Q: What does r²SCAN give for YAgZn2 (Fm-3m)?
A: The Re(ε) at 633 nm is -7.4 and the imaginary part of the relative permittivity at 633 nm is 15.

Task: estimate the r²SCAN result for orthorhombic ZnHf3N (Cmcm, no. 63).
Answer: Re(ε) at 633 nm 4.9 and imaginary part of the relative permittivity at 633 nm 18

Q: What does r²SCAN give for TiAl2 (Cmmm)?
A: The Re(ε) at 633 nm is 0.05 and the imaginary part of the relative permittivity at 633 nm is 24.

Q: What does r²SCAN give for HfPd9Ag2 (P4/mmm)?
A: The Re(ε) at 633 nm is -5.8 and the imaginary part of the relative permittivity at 633 nm is 20.